First-principles data

Crystal	Space group	System	Method	Root-mean-square displacement of Cu along one axis at 298 K by r2SCAN [Å]
Cu15Te8	P3m1	element: Cu	r2SCAN+rVV10, harmonic	0.131